Calculated properties

When hexagonal Al2Sc (space group No. 194) is calculated with DFT-PBEsol, the average volume per atom is 17.8 A^3/atom.

We ran MS1 on orthorhombic La2Br4ICl (space group No. 38) and found that its average volume per atom is 36.0 A^3/atom.